DFT-HSE06 predicts that Sr$_{2}$ZnBN$_{3}$ in #123 has an electronic density of states near the Fermi level (within about 0.2 eV) of 0.044 states/eV per atom.
rev-vdW-DF2 gives ordered GaTe$_{0.5}$S$_{0.5}$ in #156 (P3m1 order with 17% unlike pairs) (remark: doubtful: the gap is so narrow that the bands may be crossed or inverted) a calculated band-gap energy of 0.04 eV.